According to scalar-relativistic MP2, the titanium–tantalum neutral-atom pair in isolation (lowest-energy spin-unrestricted solution found) (remark: less sure, as one determinant describes the pair poorly; unlike r2SCAN's) has a net unpaired electron count at an internuclear distance of 1.8 Å of 1. According to scalar-relativistic Hartree-Fock, an isolated pair of neutral Nb and Cs atoms (lowest electronic state found, spin-unrestricted) (remark: unlike r2SCAN's) has a net unpaired electron count at an internuclear distance of 0.4 Å of 2, a net unpaired electron count at an internuclear distance of 0.6 Å of 2 and a net unpaired electron count at an internuclear distance of 2 Å of 6. According to scalar-relativistic r2SCAN, the iridium–platinum neutral-atom pair in isolation (lowest-energy spin-unrestricted solution found) (remark: spin-contaminated, so the true ground state's may differ) has a net unpaired electron count at an internuclear distance of 0.7 Å of 1. According to scalar-relativistic CCSD(T), an isolated pair of neutral Y and Sb atoms (lowest electronic state found, spin-unrestricted) (remark: unlike r2SCAN's) has a net unpaired electron count at an internuclear distance of 0.45 Å of 2 and a net unpaired electron count at an internuclear distance of 1.5 Å of 0.00. At the scalar-relativistic LDA level, an isolated pair of neutral Ar and Zr atoms (lowest electronic state found, spin-unrestricted) (remark: unlike r2SCAN's) shows a net unpaired electron count at an internuclear distance of 1 Å of 0.00, a net unpaired electron count at an internuclear distance of 1.2 Å of 2, a net unpaired electron count at an internuclear distance of 1.3 Å of 2, a net unpaired electron count at an internuclear distance of 1.4 Å of 2, a net unpaired electron count at an internuclear distance of 1.5 Å of 2 and a net unpaired electron count at an internuclear distance of 2.2 Å of 2. According to scalar-relativistic r2SCAN, the zinc–tungsten neutral-atom pair in isolation (lowest-energy spin-unrestricted solution found) has a net unpaired electron count at an internuclear distance of 0.35 Å of 0.00, a net unpaired electron count at an internuclear distance of 0.4 Å of 0.00, a net unpaired electron count at an internuclear distance of 0.45 Å of 0.00, a net unpaired electron count at an internuclear distance of 0.5 Å of 0.00, a net unpaired electron count at an internuclear distance of 0.6 Å of 2 and a net unpaired electron count at an internuclear distance of 0.7 Å of 2. At the scalar-relativistic LDA level, the krypton–tantalum neutral-atom pair in isolation (lowest-energy spin-unrestricted solution found) (remark: unlike r2SCAN's) shows a net unpaired electron count at an internuclear distance of 2.2 Å of 3 and a net unpaired electron count at an internuclear distance of 2.4 Å of 3. At the scalar-relativistic MP2 level, the potassium–vanadium neutral-atom pair in isolation (lowest-energy spin-unrestricted solution found) (remark: less sure, as one determinant describes the pair poorly; unlike r2SCAN's) shows a net unpaired electron count at an internuclear distance of 2 Å of 4 and a net unpaired electron count at an internuclear distance of 2.2 Å of 4. According to scalar-relativistic r2SCAN, an isolated pair of neutral Au and Hg atoms (lowest electronic state found, spin-unrestricted) has a net unpaired electron count at an internuclear distance of 1.1 Å of 3, a net unpaired electron count at an internuclear distance of 1.3 Å of 1, a net unpaired electron count at an internuclear distance of 1.4 Å of 1, a net unpaired electron count at an internuclear distance of 1.5 Å of 1, a net unpaired electron count at an internuclear distance of 1.6 Å of 1 and a net unpaired electron count at an internuclear distance of 1.8 Å of 1. According to scalar-relativistic r2SCAN, a pair of neutral La atoms in vacuum (lowest-energy spin-unrestricted solution found) has a net unpaired electron count at an internuclear distance of 0.35 Å of 2, a net unpaired electron count at an internuclear distance of 0.4 Å of 4, a net unpaired electron count at an internuclear distance of 0.45 Å of 0.00, a net unpaired electron count at an internuclear distance of 0.5 Å of 0.00, a net unpaired electron count at an internuclear distance of 0.6 Å of 0.00 and a net unpaired electron count at an internuclear distance of 0.7 Å of 2. At the scalar-relativistic r2SCAN level, the oxygen–tungsten neutral-atom pair in isolation (lowest-energy spin-unrestricted solution found) shows a net unpaired electron count at an internuclear distance of 0.2 Å of 0.00, a net unpaired electron count at an internuclear distance of 0.25 Å of 0.00, a net unpaired electron count at an internuclear distance of 0.3 Å of 0.00, a net unpaired electron count at an internuclear distance of 0.35 Å of 0.00, a net unpaired electron count at an internuclear distance of 0.4 Å of 0.00 and a net unpaired electron count at an internuclear distance of 0.45 Å of 0.00. According to scalar-relativistic Hartree-Fock, the arsenic–technetium neutral-atom pair in isolation (lowest-energy spin-unrestricted solution found) (remark: unlike r2SCAN's) has a net unpaired electron count at an internuclear distance of 1.5 Å of 4, a net unpaired electron count at an internuclear distance of 1.6 Å of 4 and a net unpaired electron count at an internuclear distance of 1.8 Å of 4. At the scalar-relativistic ωB97M-V level, the ruthenium–silver neutral-atom pair in isolation (lowest-energy spin-unrestricted solution found) (remark: unlike r2SCAN's) shows a net unpaired electron count at an internuclear distance of 1.5 Å of 1 and a net unpaired electron count at an internuclear distance of 1.6 Å of 1. At the scalar-relativistic r2SCAN level, the calcium–tin neutral-atom pair in isolation (lowest-energy spin-unrestricted solution found) shows a net unpaired electron count at an internuclear distance of 2.2 Å of 2. According to scalar-relativistic LDA, the boron–phosphorus neutral-atom pair in isolation (lowest-energy spin-unrestricted solution found) (remark: unlike r2SCAN's) has a net unpaired electron count at an internuclear distance of 1.5 Å of 0.00. At the scalar-relativistic r2SCAN level, the aluminum–xenon neutral-atom pair in isolation (lowest-energy spin-unrestricted solution found) shows a net unpaired electron count at an internuclear distance of 3.25 Å of 1 and a net unpaired electron count at an internuclear distance of 3.5 Å of 1. At the scalar-relativistic ωB97M-V level, the tin–lanthanum neutral-atom pair in isolation (lowest-energy spin-unrestricted solution found) (remark: unlike r2SCAN's) shows a net unpaired electron count at an internuclear distance of 0.6 Å of 5. At the scalar-relativistic r2SCAN level, the barium–mercury neutral-atom pair in isolation (lowest-energy spin-unrestricted solution found) shows a net unpaired electron count at an internuclear distance of 0.9 Å of 2, a net unpaired electron count at an internuclear distance of 1 Å of 2, a net unpaired electron count at an internuclear distance of 1.1 Å of 2, a net unpaired electron count at an internuclear distance of 1.2 Å of 2, a net unpaired electron count at an internuclear distance of 1.3 Å of 2 and a net unpaired electron count at an internuclear distance of 1.4 Å of 2. At the scalar-relativistic r2SCAN level, the sodium–molybdenum neutral-atom pair in isolation (lowest-energy spin-unrestricted solution found) shows a net unpaired electron count at an internuclear distance of 0.2 Å of 3, a net unpaired electron count at an internuclear distance of 0.25 Å of 3, a net unpaired electron count at an internuclear distance of 0.3 Å of 1, a net unpaired electron count at an internuclear distance of 0.35 Å of 1, a net unpaired electron count at an internuclear distance of 0.4 Å of 3 and a net unpaired electron count at an internuclear distance of 0.45 Å of 3. At the scalar-relativistic r2SCAN level, a pair of neutral Mo atoms in vacuum (lowest-energy spin-unrestricted solution found) shows a net unpaired electron count at an internuclear distance of 0.3 Å of 2, a net unpaired electron count at an internuclear distance of 0.35 Å of 0.00, a net unpaired electron count at an internuclear distance of 0.45 Å of 2, a net unpaired electron count at an internuclear distance of 0.5 Å of 2, a net unpaired electron count at an internuclear distance of 0.6 Å of 2 and a net unpaired electron count at an internuclear distance of 0.7 Å of 2. According to scalar-relativistic CCSD(T), the lithium–xenon neutral-atom pair in isolation (lowest-energy spin-unrestricted solution found) (remark: less sure, as one determinant describes the pair poorly; unlike r2SCAN's) has a net unpaired electron count at an internuclear distance of 0.1 Å of 1. According to scalar-relativistic MP2, the arsenic–molybdenum neutral-atom pair in isolation (lowest-energy spin-unrestricted solution found) (remark: unlike r2SCAN's) has a net unpaired electron count at an internuclear distance of 1.3 Å of 1. At the scalar-relativistic r2SCAN level, the phosphorus–arsenic neutral-atom pair in isolation (lowest-energy spin-unrestricted solution found) shows a net unpaired electron count at an internuclear distance of 1.8 Å of 0.00 and a net unpaired electron count at an internuclear distance of 2 Å of 0.00. According to scalar-relativistic r2SCAN, the beryllium–krypton neutral-atom pair in isolation (lowest-energy spin-unrestricted solution found) has a net unpaired electron count at an internuclear distance of 0.8 Å of 0.00, a net unpaired electron count at an internuclear distance of 0.9 Å of 0.00, a net unpaired electron count at an internuclear distance of 1 Å of 0.00, a net unpaired electron count at an internuclear distance of 1.1 Å of 0.00, a net unpaired electron count at an internuclear distance of 1.2 Å of 0.00 and a net unpaired electron count at an internuclear distance of 1.3 Å of 0.00.